Calculated properties

- W2AgCuAl8 [P312]: WC near-Fermi-level density of states (DOS, window half-width ≈ 0.4 eV) 0.504 states/eV per atom
- Y5AlSb6 [R3]: optB88-vdW near-Fermi-level density of states (DOS, window half-width ≈ 0.4 eV) 0.235 states/eV per atom
- WVC2 [P31m]: r²SCAN+SOC near-Fermi-level density of states (DOS, window half-width ≈ 0.4 eV) 0.345 states/eV per atom
- Hf2Ti3VN6 [P-3m1]: DFT-PBEsol near-Fermi-level density of states (DOS, window half-width ≈ 0.4 eV) 0.487 states/eV per atom, VRH shear modulus G 177.1 GPa, Hill Young's modulus EH 441.6 GPa, single-crystal elastic constant C11 503.2 GPa, single-crystal elastic constant C12 160.4 GPa, single-crystal elastic constant C13 202.2 GPa